Computed values

an intermediate of the gas-phase insertion Co(tmeda)Cl2 + SiH2 → Co(SiH2Cl)(tmeda)Cl (quartet, with both the old and the new bonds, off the path; tmeda: tetramethylethylenediamine) was studied in ωB97X-D3(BJ), where its entropy minus the summed entropies of the isolated reactants, all at 1 bar and 298 K equals -160.6 J/(mol K), its length of the additional Co-H bond between the two reactants equals 1.87 Å, its MBO of the extra Co–H bond between the two reactants equals 0.25, its sum of Hirshfeld charges on the atoms of the first reactant equals 0.21 e and its integrated spin density on the atoms of reactant 1 equals 2.92.
Within ωB97X-D3(BJ), the pre-reaction complex in the gas-phase reaction of Al(CH3)3 with cyclo[NHSiH2NHSiH2] to give Al(NHSiH2NHSiH2CH3)(CH3)2 (singlet; second reactant: a molecular model of a silazane ring of two Si; surface modeled: silicon nitride) (remark: a structure keeps a stray imaginary mode) is found to have an entropy minus the summed entropies of the isolated reactants, all at 1 bar and 298 K of -171.3 J/(mol K).
Within ωB97X-D3(BJ), the reactant complex (RC) for MoOCl4 + Si(OH)(OSiH3)3 → MoO(OH)Cl3 + SiCl(OSiH3)3 in the gas phase (singlet; second reactant: a molecular model of a lone silanol; surface modeled: silica) is found to have an entropy minus the summed entropies of the isolated reactants, all at 1 bar and 298 K of -200.7 J/(mol K) and a sum of Hirshfeld charges on the atoms of the first reactant of 0.00 e.
the reactant complex of the gas-phase reaction CoCp(CO) + B(OH)(OSiH3)2 → CoH(OB(OSiH3)2)Cp(CO) (triplet; second reactant: a molecular model of boron's hydroxyl; surface modeled: silica) was studied in ωB97X-D3(BJ), where its entropy minus the summed entropies of the isolated reactants, all at 1 bar and 298 K equals -186.1 J/(mol K), its length of the additional Co-Si bond between the two reactants equals 2.91 Å, its MBO of the extra Co–Si bond between the two reactants equals 0.17, its length of the additional Co-H bond between the two reactants equals 1.90 Å, its MBO of the extra Co–H bond between the two reactants equals 0.17 and its sum of Hirshfeld charges on the atoms of the first reactant equals -0.09 e.
Within ωB97X-D3(BJ), the reactant complex of the gas-phase ligand exchange MoCp(CO)2(NO) + AlH3 → MoH(CO)2(NO) + AlH2Cp (singlet) is found to have an entropy minus the summed entropies of the isolated reactants, all at 1 bar and 298 K of -147.2 J/(mol K), a length of the additional O-Al bond between the two reactants of 2.01 Å, a MBO of the extra O–Al bond between the two reactants of 0.43 and a sum of Hirshfeld charges on the atoms of the first reactant of 0.29 e.
Within ωB97X-D3(BJ), the product complex of the gas-phase reaction Al(CH3CH(CH3)O)(CH3)2 + B(OH)(OSiH3)2 → Al(OB(OSiH3)2)(CH3)2 + CH3CH(CH3)OH (singlet; second reactant: a molecular model of boron's hydroxyl; surface modeled: silica) is found to have an entropy minus the summed entropies of the isolated reactants, all at 1 bar and 298 K of -210.6 J/(mol K) and a sum of Hirshfeld charges on the atoms of the first reactant of 0.13 e.
Within ωB97X-D3(BJ), an intermediate in the gas-phase formation of TiH(CH3)Cl2 and AlH2Cl from Ti(CH3)Cl3 and AlH3 via ligand exchange (singlet, with both the old and the new bonds) is found to have an entropy minus the summed entropies of the isolated reactants, all at 1 bar and 298 K of -147.8 J/(mol K), a length of the additional Ti-Al bond between the two reactants of 2.98 Å, a MBO of the extra Ti–Al bond between the two reactants of 0.24 and a sum of Hirshfeld charges on the atoms of the first reactant of 0.03 e.
Within ωB97X-D3(BJ), the product-complex minimum on the gas-phase potential energy surface for the protolysis NbF5 + HI → NbF4I + HF (singlet) is found to have an entropy minus the summed entropies of the isolated reactants, all at 1 bar and 298 K of -123.5 J/(mol K) and a sum of Hirshfeld charges on the atoms of the first reactant of -0.04 e.
an intermediate in the gas-phase formation of VH(O)Cl2 and BH2Cl from VOCl3 and BH3 via ligand exchange (singlet, with both the old and the new bonds) was studied in ωB97X-D3(BJ), where its entropy minus the summed entropies of the isolated reactants, all at 1 bar and 298 K equals -137.7 J/(mol K), its length of the additional V-B bond between the two reactants equals 2.54 Å, its MBO of the extra V–B bond between the two reactants equals 0.27 and its sum of Hirshfeld charges on the atoms of the first reactant equals 0.13 e.
Within ωB97X-D3(BJ), the reactant complex of the gas-phase oxygen transfer CuCl + N2O → CuOCl + N2 (singlet) is found to have an entropy minus the summed entropies of the isolated reactants, all at 1 bar and 298 K of -138.7 J/(mol K), a length of the additional Cu-N bond between the two reactants of 1.88 Å, a MBO of the extra Cu–N bond between the two reactants of 0.34 and a sum of Hirshfeld charges on the atoms of the first reactant of -0.11 e.
the reactant complex of the gas-phase abstraction Ir(acac)(CO)2 + OH → Ir(CH3C(O)CHC(CH2)O)(CO)2 + H2O (doublet; acac: acetylacetonate) was studied in ωB97X-D3(BJ), where its entropy minus the summed entropies of the isolated reactants, all at 1 bar and 298 K equals -131.5 J/(mol K), its length of the additional Ir-O bond between the two reactants equals 2.10 Å, its MBO of the extra Ir–O bond between the two reactants equals 0.71, its sum of Hirshfeld charges on the atoms of the first reactant equals 0.28 e and its integrated spin density on the atoms of reactant 1 equals 0.73.
the entrance-channel complex of the gas-phase AlCl3 + HCOOH → Al(HCOO)Cl2 + HCl protolysis (singlet) was studied in ωB97X-D3(BJ), where its entropy minus the summed entropies of the isolated reactants, all at 1 bar and 298 K equals -159.7 J/(mol K) and its sum of Hirshfeld charges on the atoms of the first reactant equals -0.25 e.
an intermediate of the gas-phase ligand exchange MoF6 + AlH(CH3)2 → MoHF5 + Al(CH3)2F (singlet, with both the old and the new bonds) was studied in ωB97X-D3(BJ), where its entropy minus the summed entropies of the isolated reactants, all at 1 bar and 298 K equals -154.4 J/(mol K), its length of the additional Mo-Al bond between the two reactants equals 3.06 Å, its MBO of the extra Mo–Al bond between the two reactants equals 0.14 and its sum of Hirshfeld charges on the atoms of the first reactant equals -0.16 e.
Within ωB97X-D3(BJ), the gas-phase NbBr5 + Al(CH3)2Cl ligand-exchange product complex before dissociation into NbBr4Cl and Al(CH3)2Br (singlet) is found to have an entropy minus the summed entropies of the isolated reactants, all at 1 bar and 298 K of -179.7 J/(mol K), a length of the additional Br-Al bond between the two reactants of 2.45 Å, a MBO of the extra Br–Al bond between the two reactants of 0.56 and a sum of Hirshfeld charges on the atoms of the first reactant of 0.13 e.
the pre-reaction complex in the gas-phase reaction of HF with cyclo[NHSiH2NHSiH2] to give NH2SiH2NHSiH2F (singlet; second reactant: a molecular model of a silazane ring of two Si; surface modeled: silicon nitride) was studied in ωB97X-D3(BJ) (remark: a structure keeps a stray imaginary mode), where its entropy minus the summed entropies of the isolated reactants, all at 1 bar and 298 K equals -121.5 J/(mol K).
Within ωB97X-D3(BJ), the product complex of the gas-phase protolysis InCp + HCOOH → In(HCOO) + CpH (singlet) is found to have an entropy minus the summed entropies of the isolated reactants, all at 1 bar and 298 K of -124.8 J/(mol K) and a sum of Hirshfeld charges on the atoms of the first reactant of 0.39 e.
Within ωB97X-D3(BJ), the reactant complex of the gas-phase silylation Ni(acac)2 + Si2H6 → Ni(SiH3)(acac) + SiH3OC(CH3)(CHC(CH3)(O)) (triplet; acac: acetylacetonate) (remark: a ground state's spin is unsure) is found to have an entropy minus the summed entropies of the isolated reactants, all at 1 bar and 298 K of -164.7 J/(mol K).
the product complex of the gas-phase silylation Ni(CH2CHCH2)2 + SiH4 → Ni(CH2CHCH2)(SiH3) + CH3CHCH2 (singlet) was studied in ωB97X-D3(BJ), where its entropy minus the summed entropies of the isolated reactants, all at 1 bar and 298 K equals -128.0 J/(mol K), its carbon–silicon interatomic distance (shorter additional reactant–reactant bond) equals 2.60 Å, its Mayer bond order of the shorter additional C-Si bond between the two reactants equals 0.30, its C–Si bond length for the longer additional bond between the two reactants equals 2.77 Å, its C–Si Mayer bond order (longer extra bond linking the reactants) equals 0.20 and its sum of Hirshfeld charges on the atoms of the first reactant equals 0.06 e.
an intermediate in the gas-phase formation of Rh(C2H5)(CO)2 and Zn(C2H5)Cl from RhCl(CO)2 and Zn(C2H5)2 via ligand exchange (singlet, with both the old and the new bonds) was studied in ωB97X-D3(BJ), where its entropy minus the summed entropies of the isolated reactants, all at 1 bar and 298 K equals -189.7 J/(mol K), its length of the additional Rh-Zn bond between the two reactants equals 2.50 Å, its MBO of the extra Rh–Zn bond between the two reactants equals 0.25 and its sum of Hirshfeld charges on the atoms of the first reactant equals -0.07 e.
Within ωB97X-D3(BJ), an intermediate of the gas-phase ligand exchange Ir(EtCp)(chd) + AlCl3 → Ir(chd)Cl + Al(EtCp)Cl2 (singlet, with both the old and the new bonds; chd: 1,3-cyclohexadiene) is found to have an entropy minus the summed entropies of the isolated reactants, all at 1 bar and 298 K of -187.3 J/(mol K), a length of the additional Ir-Cl bond between the two reactants of 2.53 Å, a MBO of the extra Ir–Cl bond between the two reactants of 0.31 and a sum of Hirshfeld charges on the atoms of the first reactant of 0.10 e.
the pre-reaction complex of the gas-phase ligand exchange MoOF4 + Al(CH3)2Cl → MoOClF3 + Al(CH3)2F (singlet) was studied in ωB97X-D3(BJ) (ωB97X-V for some structures), where its entropy minus the summed entropies of the isolated reactants, all at 1 bar and 298 K equals -171.3 J/(mol K).
the product complex of the gas-phase ligand exchange Ir(acac)(CO)2 + SiH2I2 → IrI(CO)2 + SiH2IOC(CH3)(CHC(CH3)(O)) (singlet; acac: acetylacetonate) was studied in ωB97X-D3(BJ), where its entropy minus the summed entropies of the isolated reactants, all at 1 bar and 298 K equals -173.6 J/(mol K), its length of the additional Ir-I bond between the two reactants equals 2.67 Å, its MBO of the extra Ir–I bond between the two reactants equals 0.53 and its sum of Hirshfeld charges on the atoms of the first reactant equals 0.09 e.
Within ωB97X-D3(BJ), the product complex of the gas-phase protolysis Ru(C2H5)Cp(CO)2 + CH3OH → Ru(C2H5)(CH3O)(CO)2 + CpH (singlet) is found to have an entropy minus the summed entropies of the isolated reactants, all at 1 bar and 298 K of -176.2 J/(mol K) and a sum of Hirshfeld charges on the atoms of the first reactant of 0.28 e.
the pre-reaction complex of the gas-phase ligand exchange MoF6 + AlH(CH3)2 → MoHF5 + Al(CH3)2F (singlet) was studied in ωB97X-D3(BJ), where its entropy minus the summed entropies of the isolated reactants, all at 1 bar and 298 K equals -139.9 J/(mol K) and its sum of Hirshfeld charges on the atoms of the first reactant equals 0.20 e.